Calculated properties

scandium indium nitride (Sc₅InN₆) (space group #10), -1% uniaxial deformation along [010] | DFT (PBE) | longest N bond length in the first coordination shell: 2.356 Å | avg. transverse strain εT: 0.205 %
Ga₅AlN₂P₄ (space group #8), -3% uniaxial deformation along [010] | DFT (PBEsol) | longest N bond length in the first coordination shell: 2.051 Å | avg. transverse strain εT: 0.654 %
gallium aluminum nitride (GaAlN₂) (space group #31), biaxially strained by -1.5% in the (100) plane | DFT (PBEsol) | longest N bond length in the first coordination shell: 1.941 Å | lattice strain Δd/d0 of the (100) planes: 1.038 %
Na₃BN₂ (space group #14), biaxially strained by +0.8% in the (100) plane | r2SCAN meta-GGA | longest N bond length in the first coordination shell: 1.349 Å
MgPbGe₂N₄ (space group #8), at a pressure of 2 GPa | DFT (PBE) | longest N bond length in the first coordination shell: 2.105 Å | volume change: -2.162 %
AlBN₂ (space group #59) | rev-vdW-DF2 | longest N bond length in the first coordination shell: 1.544 Å
indium gallium nitride (InGa₃N₄) (space group #38) | DFT (PBE) | longest N bond length in the first coordination shell: 2.138 Å
GeSi₅N₈ (space group #6), biaxially strained by -1.5% in the (001) plane | DFT (PBEsol) | longest N bond length in the first coordination shell: 1.825 Å | lattice strain Δd/d0 of the (001) planes: 1.121 %
zirconium molybdenum nitride (ZrMo₅N₆) (space group #12), biaxially strained by +1.6% in the (001) plane | r2SCAN meta-GGA | longest N bond length in the first coordination shell: 2.297 Å | lattice strain Δd/d0 of the (001) planes: -0.889 %
Zr3CN2 (space group Immm), +2% uniaxial strain along [001] | DFT (PBEsol) | longest N bond length in the first coordination shell: 2.332 Å | avg. transverse strain εT: -0.452 %
AlB₃N₃P (space group #44), at a pressure of 4.5 GPa | rev-vdW-DF2 | longest N bond length in the first coordination shell: 1.447 Å | volume change: -7.945 %
titanium niobium vanadium nitride (Ti₂NbVN₄) (space group #47), biaxially strained by -1% in the (001) plane | r2SCAN meta-GGA | longest N bond length in the first coordination shell: 2.178 Å | lattice strain Δd/d0 of the (001) planes: 0.748 %
Hf₃ZrC₂N₂ (space group #6), +0.5% uniaxial deformation along [001] | DFT (PBEsol) | longest N bond length in the first coordination shell: 2.319 Å | avg. transverse strain εT: -0.110 %
AlB₅N₆ (space group #38) | rev-vdW-DF2 | longest N bond length in the first coordination shell: 1.539 Å
Mo₂NbCN₂ (space group #6), biaxially strained by -2.4% in the (001) plane | DFT (PBEsol) | longest N bond length in the first coordination shell: 2.143 Å | lattice strain Δd/d0 of the (001) planes: 2.862 %
Hf2CN (space group Pmmn), -0.8% biaxial strain in the (100) plane | DFT (PBE) | longest N bond length in the first coordination shell: 2.336 Å | lattice strain Δd/d0 of the (100) planes: 0.413 %
tantalum molybdenum nitride (TaMo₅N₆) (space group #12), biaxially strained by +1% in the (001) plane | DFT-LDA | longest N bond length in the first coordination shell: 2.197 Å | lattice strain Δd/d0 of the (001) planes: -0.524 %
Ti₂N₂O (space group #36), -1.5% uniaxial deformation along [100] | DFT (PBE) | longest N bond length in the first coordination shell: 1.928 Å | avg. transverse strain εT: 0.642 %
Nb₂CN (space group #12), biaxially strained by -3% in the (001) plane | DFT (PBE) | longest N bond length in the first coordination shell: 2.311 Å | lattice strain Δd/d0 of the (001) planes: 2.199 %
AlGaB₄N₆ (space group #6), biaxially strained by -2% in the (001) plane | r2SCAN meta-GGA | longest N bond length in the first coordination shell: 1.656 Å | lattice strain Δd/d0 of the (001) planes: 0.530 %
In2Ga5AlN8 (space group Cm), +4.5% biaxial strain in the (100) plane | DFT (PBEsol) | longest N bond length in the first coordination shell: 2.193 Å | lattice strain Δd/d0 of the (100) planes: -2.554 %
TaNb2CN2 (space group C2), +1.2% biaxial strain in the (100) plane | DFT-LDA | longest N bond length in the first coordination shell: 2.251 Å | lattice strain Δd/d0 of the (100) planes: -0.783 %
Hf6ZrTaN8 (space group Fmm2), +1% biaxial strain in the (100) plane | DFT (PBEsol) | longest N bond length in the first coordination shell: 2.288 Å | lattice strain Δd/d0 of the (100) planes: -0.535 %
indium gallium aluminum nitride (In₂GaAl₃N₆) (space group #8), biaxially strained by +0.75% in the (001) plane | DFT (PBEsol) | longest N bond length in the first coordination shell: 2.164 Å | lattice strain Δd/d0 of the (001) planes: -0.627 %
tantalum niobium nitride (TaNbN₂) (space group #12), biaxially strained by +3% in the (001) plane | DFT (PBEsol) | longest N bond length in the first coordination shell: 2.269 Å | lattice strain Δd/d0 of the (001) planes: -1.848 %
Sn₃GeSi₂N₈ (space group #6), biaxially strained by -0.75% in the (010) plane | DFT (PBEsol) | longest N bond length in the first coordination shell: 2.023 Å | lattice strain Δd/d0 of the (010) planes: 0.326 %
GaB5N4P2 (space group Amm2), at 0.5 GPa | PBE+D3(BJ) | longest N bond length in the first coordination shell: 1.590 Å | volume change: -1.678 %
scandium indium nitride (Sc₂InN₃) (space group #12), biaxially strained by -2.4% in the (001) plane | DFT-LDA | longest N bond length in the first coordination shell: 2.395 Å | lattice strain Δd/d0 of the (001) planes: 1.760 %
scandium indium nitride (Sc₆InN₇) (space group #71) | DFT-LDA | longest N bond length in the first coordination shell: 2.300 Å
hafnium tantalum niobium nitride (HfTaNb₂N₄) (space group #12), -1% uniaxial deformation along [100] | DFT (PBE) | longest N bond length in the first coordination shell: 2.382 Å | avg. transverse strain εT: 0.352 %
Zr4CN3 (space group Cmmm), +1.5% biaxial strain in the (001) plane | DFT (PBE) | longest N bond length in the first coordination shell: 2.375 Å | lattice strain Δd/d0 of the (001) planes: -0.911 %
Zn₂SnGeN₄ (space group #7), +1.5% uniaxial deformation along [001] | DFT (PBE) | longest N bond length in the first coordination shell: 2.139 Å | avg. transverse strain εT: -0.382 %